Simulation summary

Within PBEsol, BaGdFe$_4$O$_7$ (space group I-4) is found to have a volume of 13.6 Å³ per atom.

Sc$_6$AlGaO$_2$ (space group Fmmm) was studied in HSE06, where its volume equals 17.0 Å³ per atom.

Within MACE-MPA-0 (machine-learned potential), BiNi$_2$GaO$_6$ (space group R3) is found to have a volume of 11.2 Å³ per atom.

Within MACE-MPA-0+D3(BJ) (machine-learned potential), ZnAl$_4$As$_4$S (space group R3m) (-2.4% biaxial strain in the (0001) plane) is found to have a volume of 21.5 Å³ per atom.